Simulation summary

With transition-state theory with Eckart tunneling on PBE0-D3(BJ)//ωB97X-D3(BJ), we obtain for the gas-phase ligand exchange Rh(Me-amd)(CO)2 + SiH2Cl2 → RhCl(CO)2 + SiH2ClN(C(CH3)(NCH3))(CH3) (Me-amd: N,N'-dimethylacetamidinate) (remark: not checked against measurements; a lower saddle may exist) a common logarithm of the high-pressure limiting rate coefficient in cm³ molecule⁻¹ s⁻¹ at 100 °C of -19.8, a common logarithm of the high-pressure limiting rate coefficient in cm³ molecule⁻¹ s⁻¹ at 200 °C of -19.1, a common logarithm of the high-pressure limiting rate coefficient in cm³ molecule⁻¹ s⁻¹ at 300 °C of -18.6 and a common logarithm of the high-pressure limiting rate coefficient in cm³ molecule⁻¹ s⁻¹ at 400 °C of -18.2.